According to N12-SX, BaO$_{5}$SiZr (C2/c, no. 15) has a calculated VBM–CBM gap of 6.02 eV.

According to HSE06, CsNbRb$_{2}$Se$_{4}$ (I$\bar{4}$2m, no. 121) has a calculated VBM–CBM gap of 2.94 eV.

According to HSE06, GeO$_{4}$Ti (F$\bar{4}$3m, no. 216) has a calculated VBM–CBM gap of 6.18 eV.

According to rMS-RPBEl, CrMo$_{4}$Nb$_{3}$ (P4/mmm, no. 123) (in the Nb$_{3}$TiMo$_{4}$ lattice) has a calculated VBM–CBM gap of 0.00 eV.

At the HSE06 level, Pd3Cu (Pmm2) shows a calculated VBM–CBM gap of 0.00 eV.

According to HSE06, MgHg3Zn2S2Se4 (P1) has a calculated VBM–CBM gap of 1.19 eV.

At the r2SCAN50 level, rhombohedral AuCrS2 (R-3m, rhombohedral) (+2% (10-10) biaxial strain) shows a calculated VBM–CBM gap of 4.44 eV.

At the PBEsol level, indium tantalate (I4$_{1}$/a, no. 88) (in the BiTaO$_{4}$ lattice) shows a calculated VBM–CBM gap of 2.21 eV.

At the HSE06 level, Mg$_{2}$OS (Pmmn, no. 59) shows a calculated VBM–CBM gap of 4.37 eV.

According to r2SCAN, AlHfSe (P4/nmm, no. 129) has a calculated VBM–CBM gap of 0.00 eV.

According to DD-PBE0, Br$_{4}$CaTl$_{2}$ (C2/m, no. 12) has a calculated VBM–CBM gap of 4.74 eV.

At the GW (G₀W₀@r2SCAN) level, KLiSe$_{2}$Zn (I$\bar{4}$m2, no. 119) shows a calculated VBM–CBM gap of 3.39 eV.

According to PBEsol+SOC, lead metasilicate (Pm$\bar{3}$m, no. 221) has a calculated VBM–CBM gap of 1.60 eV.

At the HSE06 level, CoSiV (F$\bar{4}$3m, no. 216) (biaxially strained by +2.4% in the (001) plane) shows a calculated VBM–CBM gap of 1.22 eV.

According to evGW@r2SCAN, BiLi$_{3}$SSe$_{3}$ (Cm, no. 8) has a calculated VBM–CBM gap of 2.31 eV.

Measurements on unstrained SnI2 (C2/m) find a band gap of 2.4 eV. According to HSE06, tin(II) iodide (P3m1, no. 156) (in the PbI$_{2}$ lattice) has a calculated VBM–CBM gap of 2.42 eV.